Computed values

[rev-vdW-DF2] O3 adsorbed on Rh(111) precovered with 9.9 CO per nm², 1.01 nm² cell (remark: it may split as it lands): shortest bond from adsorbate O to surface Rh = 1.99 Å, longest O-O bond length within the adsorbate = 1.44 Å